Computed values

When an Au(110) (Fm-3m)/GaAs(110) (F-43m) Schottky contact is calculated with r2SCAN+rVV10 with HSE06 band edges (remark: this method failed a lab check: a barrier's change between two metals on one substrate), the electron barrier is 0.798 eV and the hole barrier is 0.508 eV. As measured, Au on GaAs has a Schottky barrier for electrons of 0.88 eV (n-type) and a Schottky barrier for holes of 0.52 eV (interface Fermi level above valence band maximum).

When the Sb$_2$Te$_3$(0001) (R-3m)/GeO$_2$(100) (P4$_2$/mnm) heterojunction is calculated with r2SCAN+rVV10 with HSE06 band edges, the valence offset (film less substrate) is 3.95 eV and the conduction offset (film less substrate) is 0.413 eV.

We ran r2SCAN+rVV10 on ML Bi$_2$Se$_3$ in contact with Pd(111) (remark: the sheet didn't stay whole) and found that its unrelaxed work of separation is 1.82 J/m², its spacing is 2.23 Å, its work function of the contact is 5.33 eV and its change of vacuum level on adding the sheet is -0.293 eV.

We ran r2SCAN+rVV10 with HSE06 band edges on Pm-3m CsPbCl3(110) on F-43m ZnSe(110) and found that its valence offset (film less substrate) is -0.0867 eV and its conduction offset (film less substrate) is -0.876 eV.